First-principles data

With DFT-r2SCAN, we obtain for Y3Pd2Ag3 (space group P-62m) a Re(ε) at 633 nm of -5.4 and an imaginary part of the dielectric constant at a wavelength of 633 nm of 11.